Computed values

Compound; Symmetry; Functional; Modulus of elasticity in shear [GPa]; Young's modulus [GPa]; Negative ratio of transverse to axial strain; Mass density [g/cc]; Bulk modulus of elasticity [GPa]; Elastic anisotropy (universal index)
C25H35NO4; P1, #1; r2SCAN+rVV10; 4.5; 11.7; 0.30; 1.26; 9.6; 2.1
Ba6PtAg; P-31c; r²SCAN; 6.4; 16.5; 0.28; 4.40; 12.7; 0.54
Sc3AlC4; Immm, #71; r²SCAN; 136; 323; 0.19; 3.77; 171; 0.20
RuPd2Pt8; C2/m, #12; r²SCAN; 76.7; 208; 0.35; 18.7; 237; 0.49
VPd3Au2; Cmmm, #65; r²SCAN; 54.3; 147; 0.35; 13.6; 168; 0.66
Al7Te10; R32, #155; r2SCAN+rVV10; 16.8; 40.7; 0.21; 4.45; 23.3; 0.13
C36 MgNi2; P63/mmc, #194; r²SCAN; 68.1; 175; 0.29; 6.14; 138; 0.11
BaPt2GaSi; P4/nmm, #129; r²SCAN; 16.5; 46.9; 0.42; 10.2; 101; 14